O6 Sn1 Ti2 in P-31m, No. 162 by DFT (r2SCAN) → mean Bader basin volume (Ti) 6.7 Å³, mean Bader basin volume (Sn) 10.1 Å³, mean Bader basin volume (O) 12.2 Å³
Ba4MgCd in P4/mmm by DFT (r2SCAN) → mean Bader basin volume (Ba) 45.4 Å³, mean Bader basin volume (Mg) 56.4 Å³, mean Bader basin volume (Cd) 55.0 Å³
Ba2 Mg1 Zn1 in Fm-3m, No. 225 by DFT (r2SCAN) → mean Bader basin volume (Ba) 34.4 Å³, mean Bader basin volume (Mg) 41.5 Å³, mean Bader basin volume (Zn) 41.7 Å³
As1 Cu8 in I4/mmm, No. 139 by DFT (r2SCAN) → mean Bader basin volume (Cu) 11.5 Å³, mean Bader basin volume (As) 16.1 Å³
Nb1 Ta1 Zn2 in P4/mmm, No. 123 by DFT (r2SCAN) → mean Bader basin volume (Ta) 16.8 Å³, mean Bader basin volume (Nb) 15.9 Å³, mean Bader basin volume (Zn) 15.3 Å³
Co1 Fe1 S8 Ti4 in P-1, No. 2 by DFT (r2SCAN) → mean Bader basin volume (Co) 10.5 Å³, mean Bader basin volume (Fe) 10.3 Å³, mean Bader basin volume (Ti) 9.1 Å³, mean Bader basin volume (S) 22.0 Å³
Cu1 Ga4 Pt1 Y2 in Amm2, No. 38 by DFT (r2SCAN) → mean Bader basin volume (Y) 15.2 Å³, mean Bader basin volume (Pt) 24.4 Å³, mean Bader basin volume (Cu) 16.9 Å³, mean Bader basin volume (Ga) 17.9 Å³
C2 P1 Sn1 V4 in P-6m2, No. 187 by DFT (r2SCAN) → mean Bader basin volume (V) 9.0 Å³, mean Bader basin volume (Sn) 22.7 Å³, mean Bader basin volume (C) 11.3 Å³, mean Bader basin volume (P) 16.6 Å³
Ba2 Ca4 Sr5 in C2/m, No. 12 by DFT (r2SCAN) → mean Bader basin volume (Ba) 48.9 Å³, mean Bader basin volume (Sr) 39.6 Å³, mean Bader basin volume (Ca) 70.5 Å³
Ca3 Ga2 Si1 in Pnma, No. 62 by DFT (r2SCAN) → mean Bader basin volume (Ca) 16.3 Å³, mean Bader basin volume (Ga) 38.3 Å³, mean Bader basin volume (Si) 29.6 Å³
Ge6 Ir7 La4 in Im-3m, No. 229 by DFT (r2SCAN) → mean Bader basin volume (La) 18.6 Å³, mean Bader basin volume (Ir) 20.8 Å³, mean Bader basin volume (Ge) 16.5 Å³
Bi2 Ti1 Zr3 in Immm, No. 71 by DFT (r2SCAN) → mean Bader basin volume (Zr) 18.9 Å³, mean Bader basin volume (Ti) 15.0 Å³, mean Bader basin volume (Bi) 33.0 Å³
Br3 Cd2 F1 in C2/m, No. 12 by r2SCAN+rVV10 → mean Bader basin volume (Cd) 16.3 Å³, mean Bader basin volume (Br) 35.1 Å³, mean Bader basin volume (F) 15.3 Å³
Au2 C1 N1 V4 in P-3m1, No. 164 by DFT (r2SCAN) → mean Bader basin volume (V) 9.2 Å³, mean Bader basin volume (Au) 20.8 Å³, mean Bader basin volume (C) 10.6 Å³, mean Bader basin volume (N) 9.8 Å³
Ba1 P3 in C2/m, No. 12 by r2SCAN+rVV10 → mean Bader basin volume (Ba) 26.7 Å³, mean Bader basin volume (P) 23.9 Å³
Mg1 Ru1 Si2 in Cmcm, No. 63 by DFT (r2SCAN) → mean Bader basin volume (Mg) 5.4 Å³, mean Bader basin volume (Ru) 20.1 Å³, mean Bader basin volume (Si) 16.3 Å³